DFT (r2SCAN) gives Sn6InBiTe8 (Fm-3m, No. 225) a shear elastic modulus of 29 GPa and a modulus of elasticity of 70 GPa.

DFT (r2SCAN) predicts that AcTa3O9 (Pnma) has a shear elastic modulus of 100 GPa and a modulus of elasticity of 256 GPa.

DFT (r2SCAN) gives Ga13Ni8Co16Fe10Nb (Pmm2, No. 25) a shear elastic modulus of 81 GPa and a modulus of elasticity of 212 GPa.

DFT (r2SCAN) predicts that SrNaHO (P4/nmm, No. 129) has a shear elastic modulus of 38 GPa and a modulus of elasticity of 91 GPa.